Simulation summary

When substitutional Zr on the Ti site (Zr(Ti)) in titanium trialuminide (space group I4/mmm) is calculated with r2SCAN, the partial charge on zirconium from Bader analysis is 0.76 e, the μ(Zr) is 0.0 Bohr magnetons, the V_rel is 7.5 Å³ and the minimum Zr-Al distance is 2.76 Å. When the Pt interstitial (Pt(i)) in sinoite (disilicon dinitride oxide) is calculated with r²SCAN with HSE06 band edges (remark: a lower state may be missing; a charge may not be stable; a further charge may be stable; the carriers may be the host's own), the lowest stable charge state is -4 e. When SiO adsorbed on Ni-terminated δ-Ni2Si(100) (axes b < a < c) is calculated with rev-vdW-DF2 (remark: this method missed its lab check), the E_ads (negative if bound) is -2.47 eV and the formation energy w.r.t. H2O(g) + SiH4(g) + H2(g) is -1.16 eV. When a free-standing (-201) film of 6 cation layers cut from β (C2/m) Ga2O3 (indexed on a 12.2 × 3.0 × 5.8 Å cell, 2×1 cell, with 1 NH3 taken up on each face per 45 Å² cell) is calculated with LDA on r²SCAN+rVV10 geometries (remark: not checked against measurements; sensitive to the arrangement of H), the magnitude of the vacuum-level offset between the two faces is 0.04 eV. We ran HSE06-D3(BJ)//r²SCAN+rVV10 with a ωB97M-V cluster correction on the etch step (*Si)2(*SiH)SiF + HF(g) → (*Si)(*SiH)SiF2 + *SiH (HF breaking the Si-Si back bond; biaxially strained by -2%) on Si(100)-2×1 with the dangling bond of every dimer atom saturated by one H (1.14 nm² supercell) (remark: not checked against measurements) and found that its initial-state adsorption energy Ead (negative for binding) is -0.34 eV and its ΔE_rxn from isolated reactants to product is -0.76 eV. We ran rev-vdW-DF2 on PF2 adsorbed on Si-terminated hexagonal MoSi2(10-11) (remark: the surface itself rearranges) and found that its nearest surface Si distance from adsorbate P is 2.30 Å, its nearest surface Mo distance from adsorbate P is 2.38 Å and its r(F–P) within the adsorbate is 1.60 Å. When the gas-phase reaction W(vtms)(CO)5 → W(vtms)(CO)4 + CO (vtms: vinyltrimethylsilane) is calculated with PBE0-D3(BJ), the d(W-C) to the leaving ligand in the reactant is 2.042 Å, the sum of Wiberg-Mayer bond orders to the leaving ligand is 0.81, the relaxed force constant of the dissociating bond is 248 N/m, the atoms-in-molecules (AIM) charge on the leaving ligand in the reactant is -0.27 e and the electronic dissociation energy to frozen fragments is 217 kJ mol⁻¹. We ran LDA on r²SCAN+rVV10 geometries on an orthorhombic (Pca2_1) Hf0.5Zr0.5O2(001) ferroelectric capacitor with W(110) electrodes at zero bias (8 cation planes thick, ordered alloy, bcc W strained to fit the film, single domain, polarization counted from cubic fluorite, with Si in place of all the outermost cations at its top interface, polarized away from the top interface) (remark: not checked against measurements; an interface reacted) and found that its shift in the top-electrode electron injection barrier, referenced to the stoichiometric interface is 0.10 eV. When the complex formed by substitutional C on the O site and substitutional Ge on the Si site (C(O)–Ge(Si)) in alpha-quartz silicon dioxide (charge -2, atom: C with 2 Si at 1.75 to 1.79 Å and 1 Ge at 1.81 Å, part of the defect) is calculated with r²SCAN ΔSCF (remark: such values missed their lab check), the C 1s BE shift referenced to the carbon-on-silicon defect with charge 0 is -11.87 eV, the initial-state term of ΔEB(C 1s) (reference: C on the Si site, defect charge 0) is -10.57 eV and the final-state component of the C 1s CLS (vs. C_Si with q = 0) is -1.30 eV. We ran r2SCAN on V_O in a-In-Zn-O (In:Zn = 2:1) (number of atoms: 168, sample index: 8) (remark: a learned potential made the glass; not checked against measurements) and found that its mean energy over all O sites relative to the most stable form found, charge +2, each only locally relaxed is 1.74 eV and its std. dev. of the energy over all O sites, charge +2, locally relaxed structures is 0.64 eV. We ran ωB97X-D3(BJ) on the transition state of the gas-phase ligand exchange Ir(acac)(cod) + Si2H6 → IrH(cod) + CH3C(O)CHC(CH3)OSiH2SiH3 (singlet path, step 2 of 2; acac: acetylacetonate, cod: 1,5-cyclooctadiene) and found that its silicon–oxygen distance for the bond that the reaction forms is 1.84 Å and its MBO of the Si–O bond that forms in the reaction is 0.65. When the aqueous cleavage of the Ti-N bond of Ti(NH2)3-NHTi(NH2)3 (a cluster model of a nitrogen-rich nitride of Ti) by acid hydrolysis with H3O⁺ (3 more waters included explicitly, 1 mol dm⁻³ etchant, proceeds by hydrolysis) is calculated with PBE0-D3(BJ)/SMD//B3LYP-D4 (remark: this method missed its lab check; the metal has fewer neighbors than in many solids, so may react far more easily than its film; the metal may hold too few waters; ωB97M-V's barriers on metals are below measured ones; forms with a further bridge, which can be much lower, were left out), the Δ‡G at 25 °C (greatest increase from the reactants or any preceding local minimum) is 43.6 kJ mol⁻¹ and the lg(k/s⁻¹) per bond from Eyring theory at 25 °C and c(etchant) = 1 mol/L is 5.2. We ran r²SCAN with HSE06 band edges on N on O's site in wurtzite ZnO (space group P63mc) (remark: this method missed its lab check) and found that its upper limit of the stable charge-state range is 1 e and its lowest stable charge state is -1 e. We ran PBEsol ΔSCF on r²SCAN+rVV10 geometries on an F atom (bonded to Si of the surface) of reacted F2 (split into F (on N) and F (on Si)) on β-Si3N4(0001) with 6.0 F and 6.0 NH per nm² (coverage 0.67 × 10¹⁴ cm⁻²) (remark: not checked against measurements; other products may be lower) and found that its F 1s core-electron binding energy shift (ΔCEBE) relative to F bound to F in an isolated F2 molecule is -5.48 eV. When the reaction H2* → 2 H* on Si-terminated ZrSi2(021) (axes c < a < b) is calculated with optB88-vdW//rev-vdW-DF2 (remark: not checked against measurements), the ΔE_rxn (species adsorbed separately) is -0.96 eV. We ran scalar-relativistic r²SCAN on the Xe–Pt pair (neutral atoms, isolated) (lowest electronic state found, relative to the separated-atom limit) (remark: not checked against measurements; lacks spin-orbit coupling, which matters here) and found that its pair potential V(r) at r = 1.2 Å is 139.1 eV, its pair potential V(r) at r = 1.3 Å is 88.85 eV, its pair potential V(r) at r = 1.4 Å is 56.80 eV, its pair potential V(r) at r = 1.5 Å is 36.11 eV, its pair potential V(r) at r = 1.6 Å is 22.63 eV and its pair potential V(r) at r = 1.8 Å is 8.097 eV.